Simulation summary

formula & case & functional & remark & Zr 3d5/2 core-level shift with respect to the substrate line [eV] \\
\hline
hydroxylated monoclinic ZrO2(-111), with 4.5 bridging OH per nm² & surface Zr atom (bonded to 6 O, and to N of the adsorbate; 1.5 Å below the adsorbate-free surface's top heavy atom) beside intact adsorbed SiMe2(NMe2)2, coverage 0.75 per nm² & PBEsol ΔSCF on r2SCAN+rVV10 geometries & its lab check passed, but had no case like this; a bond of the surface opens; less sure for a transition metal in a compound & -0.14 \\